Simulation summary

At the DFT-r2SCAN level, Sn6SiO8 (F-43m, #216) shows a formation energy from the elements of -1.67 eV per atom.
At the DFT-r2SCAN level, Ga4Ti7O16 (R-3m, #166) shows a formation energy from the elements of -2.74 eV per atom.
At the DFT-r2SCAN level, SiSe2 (P42/nmc) shows a total magnetic moment per atom of 0.00 μB per atom.
At the DFT-r2SCAN level, CaNi7Al8 (R3m, #160) shows a calculated band-gap energy of 0.00 eV.
At the DFT-r2SCAN level, La4PdCu2Si3HCl (R3m, #160) shows a mean atomic volume of 21.2 A^3/atom.
At the DFT-HSE06 level, CrV4MoO9 (P-3, #147) shows a total magnetic moment per atom of 0.00 μB per atom.
According to DFT-r2SCAN, Sr6ZrO8(2 1 0) (Fm-3m, #225) has a γ_surf of 1.05 J/m².
At the DFT-r2SCAN level, SLAO (Cmcm, #63) shows a mean atomic volume of 12.7 A^3/atom.